[r2SCAN molecular dynamics] reconstructed F-terminated amorphous Al2O3, recoil ejection of O from the surface, O atom 1.41 Å below the topmost atom, with 3 O-Al bonds to the surface, 12.66 eV recoil along the outward surface normal, 1.11 nm² cell, 0 K, single trajectory (remark: a learned potential made the glass): magnetisation integrated within the O's atomic spheres at t = 58.94 fs = 1.46 Bohr magnetons
[r2SCAN molecular dynamics] initially bare TiN(100) slab with O in place of N at 1.4 per nm², recoil ejection of O from the surface, O atom 0.14 Å below the topmost atom, with 5 O-Ti bonds to the surface, 8.929 eV recoil along the outward surface normal, 0.71 nm² cell, 0 K, single trajectory: magnetisation integrated within the O's atomic spheres at t = 55.32 fs = 1.13 Bohr magnetons, magnetisation integrated within the O's atomic spheres at t = 71.9 fs = 1.20 Bohr magnetons
[r2SCAN molecular dynamics] pristine Cu(111) after an uptake of 1.5 O atoms nm⁻², recoil ejection of O from the surface, T = 0 K, cell area A = 0.66 nm², E_recoil = 5.02 eV, outward and ⊥ surface, outermost O bound to 3 substrate Cu atoms, single trajectory (remark: may be off, as the trajectory didn't conserve energy well): magnetisation integrated within the O's atomic spheres at t = 7.23 fs = 0.00 Bohr magnetons, magnetisation integrated within the O's atomic spheres at t = 16.52 fs = 0.86 Bohr magnetons, magnetisation integrated within the O's atomic spheres at t = 30.03 fs = 1.16 Bohr magnetons, magnetisation integrated within the O's atomic spheres at t = 47.73 fs = 1.33 Bohr magnetons, magnetisation integrated within the O's atomic spheres at t = 71.73 fs = 1.38 Bohr magnetons
[r2SCAN molecular dynamics] chlorinated monoclinic HfO2(-111) with 2.3 terminal Cl per nm² and 6.9 bridging Cl per nm², recoil ejection of O from the surface, one trajectory, O atom with 3 O-Hf bonds to the surface, 2.20 Å down from the highest atom, given 11.75 eV at 25° from the outward surface normal, random unshadowed azimuth, cell area 1.31 nm², T = 0 K: magnetisation integrated within the O's atomic spheres at t = 5.37 fs = 0.00 Bohr magnetons, magnetisation integrated within the O's atomic spheres at t = 10.55 fs = 0.00 Bohr magnetons, magnetisation integrated within the O's atomic spheres at t = 17.28 fs = 0.71 Bohr magnetons, magnetisation integrated within the O's atomic spheres at t = 27.72 fs = 0.96 Bohr magnetons, magnetisation integrated within the O's atomic spheres at t = 42.41 fs = 1.23 Bohr magnetons, magnetisation integrated within the O's atomic spheres at t = 54.99 fs = 1.39 Bohr magnetons
[r2SCAN molecular dynamics] fluorinated C-type In2O3(111) with 3.4 bridging F per nm², recoil ejection of O from the surface, one trajectory, O atom with 3 O-In bonds to the surface, 0.63 Å down from the highest atom, given 7.463 eV at 50° from the outward surface normal, random unshadowed azimuth, cell area 1.78 nm², T = 0 K: magnetisation integrated within the O's atomic spheres at t = 9.05 fs = 0.00 Bohr magnetons, magnetisation integrated within the O's atomic spheres at t = 17.58 fs = 0.00 Bohr magnetons, magnetisation integrated within the O's atomic spheres at t = 26.25 fs = 0.97 Bohr magnetons, magnetisation integrated within the O's atomic spheres at t = 38.73 fs = 1.17 Bohr magnetons, magnetisation integrated within the O's atomic spheres at t = 54.97 fs = 1.32 Bohr magnetons, magnetisation integrated within the O's atomic spheres at t = 84.12 fs = 1.46 Bohr magnetons